Relaxed structures from a DFT study of Cl on C's site next to interstitial N in SiC (P63mc)

They can include metastable forms and reference structures, such as a clean host or a free molecule. Learned potentials proposed many of the starting structures, and made any amorphous part.

A periodic cell (C199ClNSi200, charge -1, net moment 1 μB), relaxed in HSE06:
401
Lattice="15.3642 0 0 -7.6821 13.3058 0 0 0 20.1129" pbc="T T T"
Si 0 0.001 0
Si 6.143 -0.001 -0.002
Si 12.291 0 0.007
Si -1.536 2.661 0
Si 7.68 2.662 0.003
Si 10.755 2.661 0.007
Si -3.073 5.322 0
Si 6.146 5.324 -0.001
Si 9.218 5.324 0.004
Si -4.609 7.983 -0.002
Si 4.611 7.983 -0.001
Si 7.683 7.984 0.001
Si -6.146 10.645 -0.002
Si -0.002 10.642 -0.002
Si 3.072 10.642 0.003
Si 6.147 10.644 0.004
Si 1.534 13.304 0.004
C 0.003 0.002 1.885
C 6.147 0 1.882
C 9.22 0.001 1.887
C 12.295 0.005 1.892
C -1.532 2.664 1.884
C 1.542 2.662 1.879
C 4.617 2.664 1.875
C 7.686 2.663 1.886
C 10.761 2.662 1.892
C -3.069 5.324 1.885
C 0.004 5.327 1.879
C 3.081 5.327 1.876
C 6.151 5.325 1.884
C 9.223 5.325 1.889
C -4.606 7.985 1.885
C -1.537 7.987 1.876
C 1.543 7.989 1.875
C 4.615 7.987 1.884
C 7.686 7.986 1.887
C -6.143 10.647 1.885
C -3.073 10.645 1.881
C 0.001 10.645 1.882
C 3.076 10.648 1.886
C 6.15 10.647 1.888
C -4.607 13.304 1.876
Si 0.004 1.778 2.514
Si 3.085 1.773 2.498
Si 6.151 1.775 2.512
Si 9.223 1.775 2.517
Si 12.301 1.78 2.526
Si -1.531 4.437 2.514
Si 1.546 4.441 2.502
Si 4.615 4.438 2.511
Si 7.687 4.437 2.517
Si 10.76 4.437 2.519
Si -3.069 7.097 2.514
Si 0.005 7.108 2.498
Si 3.078 7.101 2.511
Si 6.15 7.099 2.516
Si 9.222 7.098 2.517
Si -4.607 9.759 2.514
Si -1.536 9.759 2.511
Si 1.539 9.762 2.512
Si 4.613 9.761 2.517
Si 7.685 9.76 2.517
Si -6.143 12.422 2.514
Si -3.071 12.419 2.511
Si 0.001 12.419 2.513
Si 3.076 12.422 2.517
Si 6.149 12.422 2.519
C 0.012 1.781 4.402
C 3.101 1.769 4.376
C 6.157 1.774 4.399
C 9.228 1.775 4.405
C 12.311 1.786 4.423
C -1.524 4.442 4.402
C 1.553 4.445 4.385
C 4.621 4.439 4.4
C 7.692 4.437 4.406
C 10.763 4.436 4.409
C -3.066 7.097 4.406
C 0.01 7.123 4.376
C 3.082 7.105 4.4
C 6.153 7.101 4.407
C 9.225 7.098 4.408
C -4.606 9.759 4.405
C -1.534 9.762 4.401
C 1.542 9.768 4.399
C 4.615 9.765 4.406
C 7.686 9.762 4.408
C -6.142 12.424 4.406
C -3.068 12.418 4.401
C 0.002 12.42 4.401
C 3.078 12.427 4.405
C 6.15 12.425 4.409
Si 0.003 0.009 5.033
Si 3.082 0.004 5.021
Si 6.15 0.002 5.025
Si 9.22 0.001 5.026
Si 12.296 0.008 5.036
Si 1.573 2.658 4.983
Si 4.624 2.664 5.025
Si 7.692 2.66 5.027
Si 10.764 2.661 5.036
Si -3.063 5.32 5.033
Si 3.087 5.331 5.026
Si 6.156 5.325 5.029
Si 9.228 5.322 5.033
Si 0.015 5.356 4.983
Si -4.603 7.984 5.029
Si -1.528 7.99 5.021
Si 1.546 7.995 5.025
Si 4.617 7.991 5.029
Si 7.689 7.988 5.031
Si -6.142 10.65 5.029
Si -3.069 10.647 5.026
Si 0.004 10.648 5.025
Si 3.077 10.654 5.027
Si 6.15 10.653 5.033
Si -1.511 2.676 5.059
C 1.609 2.643 6.833
C 0.021 5.394 6.833
C -0.003 0.011 6.918
C 3.082 0.003 6.906
C 6.147 0 6.909
C 12.29 0.011 6.916
C 4.632 2.669 6.903
C 7.695 2.658 6.908
C 10.763 2.654 6.916
C -3.065 5.315 6.918
C 3.107 5.342 6.906
C 6.166 5.327 6.913
C 9.231 5.321 6.918
C -4.602 7.983 6.913
C -1.529 7.99 6.906
C 1.554 7.999 6.903
C 4.624 7.999 6.913
C 7.692 7.99 6.915
C -3.071 10.646 6.912
C 0.001 10.646 6.909
C -6.142 10.651 6.913
C 3.076 10.657 6.908
C 6.151 10.656 6.918
C 1.53 13.302 6.907
C -1.471 2.699 6.973
Si 0.164 3.643 7.436
Si 1.542 0.902 7.513
Si 4.616 0.9 7.537
Si 7.681 0.886 7.542
Si 10.743 0.88 7.547
Si 6.163 3.549 7.541
Si -1.521 6.207 7.513
Si 4.635 6.225 7.54
Si 7.699 6.214 7.545
Si 10.769 6.207 7.547
Si -3.065 8.87 7.538
Si 0.015 8.87 7.537
Si 3.082 8.885 7.541
Si 6.158 8.883 7.545
Si 9.228 8.876 7.543
Si -4.606 11.539 7.538
Si -1.535 11.533 7.54
Si 1.535 11.532 7.542
Si 7.687 11.545 7.548
Si 13.821 0.896 7.577
Si 9.224 3.544 7.55
Si 12.296 3.538 7.577
Si 3.099 3.578 7.558
Si 1.576 6.217 7.558
Si 4.608 11.539 7.55
N 1.015 4.134 8.892
C 13.72 0.724 9.447
C 4.616 0.887 9.432
C 7.662 0.88 9.437
C 10.693 0.852 9.434
C 1.517 0.959 9.404
C 9.162 3.547 9.439
C 12.096 3.537 9.447
C 3.281 3.565 9.445
C 6.192 3.558 9.432
C -1.484 6.157 9.404
C 4.665 6.242 9.429
C 7.707 6.221 9.436
C 10.772 6.209 9.438
C 1.655 6.381 9.445
C -3.062 8.859 9.43
C 0.003 8.877 9.432
C 3.104 8.906 9.432
C 6.168 8.886 9.436
C 9.232 8.878 9.435
C -4.614 11.547 9.43
C -1.543 11.528 9.433
C 1.52 11.518 9.437
C 4.58 11.483 9.439
C 7.69 11.547 9.438
Cl -0.668 3.163 9.817
Si 3.057 0.03 10.04
Si 1.689 2.774 9.953
Si 0.174 5.398 9.952
Si 3.137 5.359 10.037
Si -1.518 7.954 10.04
Si 15.337 0.026 10.055
Si 10.635 2.627 10.086
Si 4.705 2.653 10.071
Si 7.671 2.655 10.063
Si 6.176 5.33 10.052
Si 9.228 5.319 10.057
Si 12.3 5.286 10.055
Si -4.602 7.979 10.054
Si 4.631 8.006 10.052
Si 7.696 7.992 10.055
Si 1.577 8.07 10.071
Si -3.077 10.642 10.051
Si -0.014 10.64 10.056
Si 3.062 10.639 10.063
Si -6.146 10.653 10.054
Si 6.147 10.655 10.057
Si 4.519 13.219 10.086
Si -1.548 13.296 10.056
Si 1.499 13.284 10.064
Si 13.091 2.236 10.395
C 3.056 0.008 11.929
C 15.346 0.005 11.942
C 1.52 2.691 11.876
C 0.018 5.293 11.876
C 3.089 5.332 11.933
C 6.154 5.324 11.941
C 9.216 5.318 11.946
C 12.286 5.304 11.942
C -1.538 7.965 11.929
C 4.614 7.99 11.941
C 7.685 7.986 11.943
C 10.755 7.978 11.941
C -3.082 10.639 11.938
C -0.014 10.635 11.945
C 6.141 10.645 11.946
C 9.214 10.647 11.941
C -1.552 13.298 11.945
C 10.686 2.645 11.987
C 4.619 2.656 11.953
C 7.658 2.651 11.952
C 1.537 7.995 11.953
C 3.052 10.629 11.952
C 1.509 13.29 11.958
C 4.561 13.255 11.987
C 13.699 2.587 12.155
Si 3.056 1.789 12.542
Si 1.545 4.441 12.548
Si 0.004 7.074 12.542
Si -0.031 1.779 12.563
Si 6.134 1.764 12.585
Si 9.174 1.76 12.599
Si -1.548 4.406 12.563
Si 4.615 4.437 12.565
Si 7.681 4.428 12.573
Si 10.74 4.419 12.583
Si -3.075 7.081 12.563
Si 3.077 7.101 12.565
Si 6.148 7.098 12.567
Si 9.218 7.092 12.568
Si -1.546 9.743 12.563
Si -4.617 9.753 12.567
Si 1.521 9.752 12.585
Si 4.602 9.76 12.573
Si 7.678 9.759 12.568
Si -6.16 12.425 12.563
Si -3.09 12.418 12.563
Si -0.023 12.406 12.578
Si 3.039 12.387 12.599
Si 6.124 12.414 12.583
Si 12.182 1.711 12.679
C 3.059 1.777 14.445
C 1.534 4.434 14.449
C -0.004 7.083 14.445
C 12.234 1.741 14.548
C -0.001 1.771 14.464
C 6.134 1.766 14.474
C 9.192 1.76 14.489
C -1.54 4.436 14.464
C 4.608 4.435 14.46
C 7.678 4.429 14.468
C 10.749 4.424 14.477
C -3.08 7.089 14.458
C 3.072 7.096 14.46
C 6.143 7.095 14.462
C 9.214 7.091 14.463
C -1.546 9.748 14.458
C -4.618 9.753 14.46
C 1.524 9.752 14.474
C 4.601 9.757 14.468
C 7.675 9.756 14.463
C -6.156 12.417 14.458
C -3.087 12.415 14.458
C -0.018 12.409 14.472
C 3.047 12.403 14.489
C 6.133 12.419 14.477
Si 3.061 0.002 15.073
Si 15.357 0 15.084
Si 13.807 2.649 15.073
Si 1.527 2.662 15.077
Si 4.597 2.66 15.076
Si 7.666 2.656 15.096
Si 10.723 2.651 15.121
Si -0.004 5.315 15.077
Si 3.069 5.32 15.075
Si 6.143 5.321 15.082
Si 9.214 5.317 15.088
Si 12.288 5.316 15.084
Si -1.541 7.972 15.073
Si 1.529 7.974 15.076
Si 4.606 7.982 15.082
Si 7.679 7.982 15.082
Si 10.751 7.978 15.079
Si -3.082 10.64 15.077
Si -0.013 10.636 15.087
Si 3.06 10.634 15.096
Si 6.139 10.644 15.088
Si 9.212 10.644 15.079
Si -1.55 13.299 15.087
Si 1.516 13.294 15.102
Si 4.584 13.283 15.121
C 3.066 0.001 16.963
C 1.532 2.661 16.966
C 4.601 2.66 16.966
C 7.673 2.66 16.981
C 10.737 2.661 16.999
C 13.82 2.657 16.969
C -0.002 5.318 16.966
C 3.07 5.321 16.965
C 6.143 5.322 16.97
C 9.213 5.32 16.975
C 12.287 5.318 16.972
C -1.539 7.978 16.963
C 1.531 7.977 16.966
C 4.607 7.981 16.97
C 7.679 7.982 16.97
C 10.751 7.98 16.967
C -3.078 10.642 16.965
C -0.007 10.64 16.973
C 3.067 10.637 16.981
C 6.141 10.641 16.975
C 9.214 10.643 16.967
C -1.545 13.302 16.973
C 1.526 13.3 16.986
C 4.6 13.291 16.999
C 7.676 13.304 16.972
Si 1.531 0.887 17.595
Si 4.602 0.886 17.595
Si 7.673 0.885 17.606
Si 10.746 0.882 17.614
Si 13.821 0.884 17.603
Si -0.007 3.544 17.594
Si 3.067 3.548 17.594
Si 6.138 3.548 17.599
Si 9.208 3.549 17.614
Si 12.285 3.544 17.603
Si -1.539 6.205 17.595
Si 1.533 6.205 17.594
Si 4.606 6.208 17.595
Si 7.679 6.209 17.6
Si 10.752 6.207 17.599
Si -3.076 8.867 17.592
Si -0.004 8.865 17.595
Si 3.069 8.864 17.599
Si 6.144 8.868 17.6
Si 9.216 8.869 17.597
Si -4.614 11.531 17.592
Si -1.543 11.528 17.599
Si 1.53 11.525 17.606
Si 4.605 11.522 17.614
Si 7.678 11.53 17.599
C 1.535 0.887 19.487
C 4.607 0.887 19.487
C 7.679 0.887 19.496
C 10.752 0.885 19.503
C 13.827 0.887 19.495
C -0.001 3.548 19.487
C 3.072 3.549 19.486
C 6.144 3.55 19.489
C 9.215 3.55 19.502
C 12.29 3.547 19.495
C -1.537 6.208 19.487
C 1.537 6.209 19.486
C 4.611 6.21 19.487
C 7.682 6.21 19.492
C 10.754 6.209 19.492
C -3.074 8.87 19.485
C -0.001 8.869 19.487
C 3.074 8.869 19.489
C 6.147 8.87 19.492
C 9.219 8.871 19.49
C -4.611 11.531 19.485
C -1.539 11.53 19.49
C 1.535 11.529 19.496
C 4.609 11.528 19.502
C 7.681 11.531 19.492
Si 3.071 -0.001 20.106
Si 1.536 2.662 20.107
Si 4.61 2.663 20.107
Si 0 5.322 20.107
Si 3.075 5.324 20.107
Si -1.538 7.983 20.106
Si 1.538 7.983 20.107
Si -3.075 10.644 20.108

A periodic cell (C199ClNSi200), relaxed in DD-r2SCAN (15.1% exact exchange):
401
Lattice="15.3472 0 0 -7.6736 13.2911 0 0 0 20.0951" pbc="T T T"
Si 0 0 0.001
Si -6.139 10.633 0.001
Si 6.138 10.633 0.001
C 4.563 2.674 1.813
C 10.783 2.674 1.813
C 6.105 5.345 1.813
C 9.241 5.345 1.813
C -1.543 13.249 1.813
C 1.541 13.249 1.813
C 0 0.001 1.886
C 3.069 0 1.882
C 12.277 0 1.882
C -1.53 2.661 1.88
C 1.529 2.661 1.88
C 7.673 2.659 1.905
C -3.065 5.32 1.874
C -0.001 5.318 1.882
C 3.064 5.319 1.874
C -4.6 7.979 1.88
C -1.534 7.974 1.882
C 1.533 7.974 1.882
C 4.599 7.979 1.88
C 7.673 7.975 1.882
C -6.139 10.633 1.886
C -3.071 10.627 1.88
C -0.001 10.628 1.874
C 3.07 10.627 1.88
C 6.138 10.633 1.886
Si 6.027 1.708 2.364
Si 9.319 1.708 2.364
Si 7.673 4.559 2.364
Si 0 1.774 2.513
Si 3.056 1.774 2.505
Si 12.29 1.774 2.505
Si -1.533 4.432 2.511
Si 1.532 4.432 2.511
Si 4.599 4.433 2.483
Si 10.747 4.433 2.483
Si -3.068 7.09 2.511
Si -0.001 7.089 2.512
Si 3.067 7.09 2.511
Si 6.13 7.099 2.505
Si 9.216 7.099 2.505
Si -4.604 9.747 2.513
Si -1.535 9.745 2.511
Si 1.534 9.745 2.511
Si 4.603 9.747 2.513
Si 7.673 9.748 2.515
Si -6.14 12.405 2.515
Si -3.075 12.394 2.505
Si -0.001 12.4 2.483
Si 3.074 12.394 2.505
Si 6.139 12.405 2.516
Si 7.673 2.659 4.069
C 6.051 1.722 4.185
C 9.295 1.722 4.185
C 7.673 4.532 4.185
C 0 1.774 4.403
C 3.073 1.78 4.402
C 12.273 1.78 4.402
C -1.537 4.432 4.401
C 1.536 4.432 4.401
C 4.61 4.427 4.381
C 10.736 4.427 4.381
C -3.07 7.087 4.401
C -0.001 7.089 4.402
C 3.069 7.087 4.401
C 6.134 7.082 4.402
C 9.212 7.082 4.402
C -4.603 9.746 4.403
C -1.534 9.749 4.401
C 1.533 9.748 4.401
C 4.602 9.746 4.403
C 7.673 9.744 4.405
C -6.136 12.407 4.405
C -3.062 12.406 4.402
C -0.001 12.413 4.381
C 3.061 12.406 4.402
C 6.135 12.407 4.405
Si 0 0.002 5.027
Si 3.076 0.004 5.027
Si 6.15 0.022 5
Si 9.196 0.022 5
Si 12.27 0.004 5.027
Si 1.537 2.66 5.025
Si 4.628 2.658 5
Si 10.718 2.658 5
Si 13.81 2.66 5.025
Si -0.001 5.317 5.024
Si 3.074 5.314 5.022
Si 6.151 5.296 5
Si 9.195 5.296 5
Si 12.272 5.314 5.022
Si -1.535 7.975 5.024
Si 1.534 7.975 5.024
Si 4.604 7.973 5.025
Si 7.673 7.967 5.027
Si 10.742 7.973 5.025
Si -6.138 10.633 5.027
Si -3.068 10.635 5.025
Si -0.001 10.639 5.022
Si 3.067 10.635 5.025
Si 6.137 10.633 5.027
Cl 7.673 2.659 6.014
C -0.001 0.001 6.91
C 3.077 0.005 6.912
C 12.27 0.005 6.912
C 6.162 0.051 6.92
C 9.184 0.051 6.92
C 1.543 2.657 6.908
C 4.659 2.654 6.92
C 10.687 2.654 6.92
C 13.803 2.657 6.908
C -0.001 5.315 6.907
C 3.08 5.31 6.908
C 6.17 5.271 6.92
C 9.176 5.271 6.92
C 12.266 5.31 6.908
C -1.536 7.976 6.907
C 1.535 7.976 6.907
C 4.609 7.968 6.908
C 7.673 7.966 6.912
C 10.737 7.968 6.908
C -6.139 10.633 6.91
C -3.067 10.642 6.908
C -0.001 10.646 6.908
C 3.066 10.641 6.908
C 6.138 10.633 6.91
Si 1.537 0.885 7.54
Si 13.809 0.885 7.54
Si 0 3.543 7.539
Si 3.086 3.537 7.543
Si 12.26 3.537 7.543
Si -1.54 6.2 7.537
Si 1.538 6.2 7.537
Si 4.619 6.192 7.543
Si 10.727 6.192 7.543
Si -3.071 8.862 7.539
Si -0.001 8.866 7.537
Si 3.07 8.862 7.539
Si 6.141 8.859 7.54
Si 9.205 8.859 7.54
Si -4.604 11.522 7.54
Si -1.534 11.538 7.543
Si 1.533 11.538 7.543
Si 4.603 11.522 7.54
Si 7.673 11.519 7.539
Si 4.611 0.89 7.563
Si 10.736 0.89 7.563
Si 7.673 6.195 7.563
Si 7.673 0.865 7.738
Si 6.12 3.555 7.738
Si 9.226 3.555 7.738
N 7.673 2.658 8.145
C 1.534 0.885 9.43
C 13.813 0.884 9.43
C -0.001 3.543 9.427
C 3.05 3.541 9.434
C 12.296 3.541 9.434
C -1.535 6.203 9.425
C 1.534 6.203 9.425
C 4.598 6.222 9.434
C 10.749 6.222 9.434
C -3.071 8.862 9.427
C -0.001 8.861 9.425
C 3.07 8.862 9.427
C 6.14 8.863 9.43
C 9.206 8.863 9.43
C -4.607 11.52 9.43
C -1.549 11.505 9.434
C 1.547 11.505 9.434
C 4.606 11.52 9.43
C 7.673 11.519 9.428
C 4.609 0.89 9.457
C 10.737 0.89 9.457
C 7.673 6.197 9.457
C 7.673 0.746 9.597
C 6.017 3.615 9.597
C 9.329 3.615 9.597
Si 7.673 2.659 9.982
Si -3.07 5.317 10.049
Si -0.001 5.316 10.045
Si 3.069 5.317 10.049
Si -1.536 7.975 10.045
Si 1.535 7.975 10.045
Si -0.001 10.633 10.049
Si -0.001 -0.001 10.05
Si 3.069 0.001 10.058
Si 12.277 0.001 10.058
Si -1.527 2.657 10.051
Si 1.526 2.657 10.051
Si 4.563 2.664 10.117
Si 10.783 2.664 10.117
Si 6.113 5.35 10.117
Si 9.233 5.35 10.117
Si -4.602 7.983 10.051
Si 4.601 7.983 10.051
Si 7.673 7.975 10.058
Si -6.141 10.634 10.05
Si -3.075 10.627 10.051
Si 3.074 10.627 10.051
Si 6.14 10.634 10.05
Si -1.551 13.253 10.117
Si 1.55 13.253 10.117
C 0 -0.001 11.934
C -1.533 2.656 11.936
C 1.532 2.656 11.937
C 7.673 2.659 11.941
C -3.07 5.317 11.934
C -0.001 5.317 11.93
C 3.069 5.317 11.934
C -4.606 7.979 11.936
C -1.535 7.975 11.93
C 1.534 7.975 11.93
C 4.605 7.979 11.936
C 7.673 7.982 11.943
C -6.141 10.634 11.934
C -3.074 10.632 11.936
C -0.001 10.634 11.934
C 3.073 10.632 11.936
C 6.14 10.634 11.934
C -4.611 13.288 11.943
C 4.609 13.288 11.943
C 4.583 2.649 11.982
C 10.763 2.649 11.982
C 6.136 5.339 11.982
C 9.21 5.339 11.982
C -1.554 13.278 11.982
C 1.553 13.278 11.982
Si -0.001 1.771 12.562
Si 3.059 1.766 12.583
Si 6.144 1.776 12.571
Si 9.202 1.776 12.571
Si 12.288 1.765 12.583
Si -1.535 4.429 12.558
Si 1.534 4.429 12.558
Si 4.602 4.432 12.577
Si 7.673 4.425 12.571
Si 10.745 4.432 12.577
Si -3.071 7.09 12.558
Si -0.001 7.089 12.556
Si 3.07 7.09 12.558
Si 6.139 7.102 12.583
Si 9.207 7.102 12.583
Si -4.606 9.748 12.562
Si -1.537 9.747 12.558
Si 1.536 9.747 12.558
Si 4.605 9.748 12.562
Si 7.673 9.751 12.564
Si -6.142 12.404 12.564
Si -3.081 12.4 12.583
Si -0.001 12.403 12.577
Si 3.08 12.4 12.583
Si 6.141 12.404 12.564
C -1.534 4.429 14.449
C 1.533 4.429 14.449
C -3.07 7.091 14.449
C -0.001 7.089 14.448
C 3.069 7.091 14.449
C -1.537 9.747 14.449
C 1.536 9.747 14.449
C 0 1.77 14.451
C 3.061 1.767 14.467
C 6.136 1.772 14.463
C 9.21 1.772 14.463
C 12.285 1.767 14.467
C 4.6 4.433 14.462
C 7.673 4.433 14.463
C 10.746 4.433 14.462
C 6.139 7.099 14.467
C 9.207 7.099 14.467
C -4.607 9.749 14.451
C 4.606 9.749 14.451
C 7.673 9.751 14.454
C -6.143 12.404 14.454
C -3.079 12.401 14.467
C -0.001 12.402 14.462
C 3.078 12.401 14.467
C 6.142 12.404 14.454
Si -0.001 -0.001 15.073
Si 6.136 -0.001 15.071
Si 9.21 -0.001 15.071
Si -1.531 2.657 15.072
Si 1.53 2.657 15.072
Si 4.601 2.657 15.071
Si 7.673 2.659 15.069
Si 10.745 2.657 15.071
Si -3.067 5.319 15.067
Si -0.001 5.317 15.067
Si 3.066 5.319 15.067
Si 6.138 5.32 15.071
Si 9.208 5.32 15.071
Si -4.604 7.98 15.072
Si -1.536 7.975 15.067
Si 1.534 7.975 15.067
Si 4.603 7.98 15.072
Si 7.673 7.983 15.078
Si -6.14 10.634 15.073
Si -3.073 10.63 15.072
Si -0.001 10.63 15.067
Si 3.072 10.63 15.072
Si 6.139 10.634 15.073
Si -4.611 13.288 15.078
Si 4.61 13.288 15.078
C -3.064 5.32 16.947
C 3.063 5.32 16.947
C -0.001 10.627 16.947
C -0.001 0 16.958
C -1.53 2.658 16.953
C 1.529 2.658 16.953
C 4.6 2.659 16.954
C 7.673 2.659 16.952
C 10.746 2.659 16.954
C -0.001 5.317 16.952
C 6.136 5.32 16.954
C 9.21 5.32 16.954
C -4.603 7.979 16.953
C -1.535 7.975 16.952
C 1.534 7.975 16.952
C 4.601 7.979 16.953
C 7.673 7.981 16.958
C -6.14 10.634 16.958
C -3.073 10.629 16.953
C 3.072 10.629 16.953
C 6.139 10.634 16.958
C -4.61 13.289 16.958
C -1.537 13.288 16.954
C 1.535 13.288 16.954
C 4.609 13.289 16.958
Si 1.532 0.887 17.584
Si 4.599 0.884 17.571
Si 7.673 0.886 17.569
Si 10.747 0.884 17.571
Si 13.814 0.887 17.584
Si -0.001 3.547 17.581
Si 3.061 3.549 17.568
Si 6.138 3.545 17.569
Si 9.208 3.545 17.569
Si 12.285 3.549 17.568
Si -1.533 6.204 17.578
Si 1.531 6.204 17.578
Si 4.595 6.208 17.568
Si 7.673 6.208 17.571
Si 10.751 6.208 17.568
Si -3.068 8.86 17.581
Si -0.001 8.858 17.578
Si 3.067 8.86 17.581
Si 6.137 8.863 17.584
Si 9.209 8.863 17.584
Si -4.605 11.517 17.584
Si -1.535 11.51 17.568
Si 1.534 11.51 17.568
Si 4.604 11.517 17.584
Si 7.673 11.519 17.585
C 1.533 0.887 19.474
C 4.599 0.884 19.456
C 7.673 0.884 19.461
C 10.747 0.884 19.456
C 13.813 0.887 19.474
C -0.001 3.547 19.471
C 6.137 3.546 19.461
C 9.21 3.546 19.461
C 3.054 3.553 19.45
C 12.292 3.553 19.45
C -1.531 6.205 19.469
C 1.53 6.205 19.469
C 4.589 6.211 19.45
C 7.673 6.208 19.456
C 10.757 6.211 19.45
C -3.068 8.86 19.472
C -0.001 8.856 19.469
C 3.067 8.86 19.471
C 6.137 8.862 19.474
C 9.209 8.862 19.474
C -4.605 11.518 19.474
C -1.535 11.502 19.45
C 1.534 11.502 19.45
C 4.604 11.518 19.474
C 7.673 11.519 19.477
Si 4.581 2.666 20.045
Si 10.765 2.666 20.045
Si 6.121 5.332 20.045
Si 9.225 5.332 20.045
Si -1.54 13.269 20.045
Si 1.539 13.268 20.045
Si 3.067 -0.001 20.09
Si 12.279 -0.001 20.09
Si -1.532 2.661 20.089
Si 1.531 2.661 20.089
Si 7.673 2.659 20.064
Si -3.063 5.321 20.082
Si -0.001 5.318 20.092
Si 3.062 5.321 20.082
Si -4.601 7.977 20.089
Si -1.534 7.974 20.092
Si 1.533 7.974 20.092
Si 4.6 7.977 20.089
Si 7.673 7.977 20.09
Si -3.07 10.629 20.089
Si -0.001 10.625 20.082
Si 3.069 10.629 20.089
